DFT results

Compound	Space group	Case	Method	Remark	Formation energy (EF = Eg/2) [eV]
B6O13Zn4	No. 217	N replacing O (N_O), 2a (0, 0, 0), allowed μi giving the lowest defect ΔHf	r2SCAN with HSE06 band edges	further charges may be stable	1.38
GaInO4Zn	No. 160	Ti replacing Zn (Ti_Zn), in the growth limit that most favours this defect	r2SCAN with HSE06 band edges	further charges may be stable	-2.38